Computed values

HSEsol run on D019 Co3W, -2.4% biaxial strain in the (0001) plane finished: density of states within about 0.2 eV of the Fermi level = 0.202 states/eV per atom, spin polarisation near the Fermi level = -21.72 %, largest spin moment on one atom = 1.087 μB
rVV10 run on PtNbSSe3 [P3m1] finished: volume = 22.3 Å³/atom